Computed values

Calculations on a Zn atom (neighbours O at 1.82, 1.90 and 2.18 Å; nearest metal Ga at 2.75 Å; 1.68 Å from the defect) at an O vacancy (charge +1; the missing O was bonded to 1 In, 1 Ga and 1 Zn; nearest metals Zn at 1.7 Å, Ga at 2.1 Å, In at 2.5 Å, Ga at 3.2 Å and Ga at 3.5 Å) in a-InGaZnO4 obtained at a quenching rate of 270 K ps⁻¹ with LAK on r²SCAN geometries (remark: a learned potential made the glass; this form is never the stable one in HSE06) yield a s-projected atomic spin population (PAW sphere) of 0.025 electrons, an atomic p spin population (PAW sphere) of 0.045 electrons and a local d spin magnetization in the PAW sphere of 0.018 electrons.